optB88-vdW//rev-vdW-DF2 run on reaction Mo((CH3)3CN)2(N(CH3)2)2* → Mo((CH3)3CN)2(N(CH3)2)* + N(CH3)2* on Mo(110) precovered with 1.1 (CH3)3CN per nm², 1.75 nm² cell (remark: the same calculation in rev-vdW-DF2 missed its lab check on clean surfaces' barriers; an adsorbed state may be short-lived; the barrier may be far too high, as the top wasn't joined to the reactant; no saddle, as the path falls straight to the products) finished: energy of the proposed path's top above the adsorbed reactant = 0.37 eV
rev-vdW-DF2 run on loss of one H atom from adsorbed AlHF2 to the Ir(111) surface, leaving AlF2* and H* (remark: this method missed its lab check; a bond is so stretched that an adsorbate may be little more than its pieces; no saddle was found on the path) finished: energy of the proposed path's top above the adsorbed reactant = 0.19 eV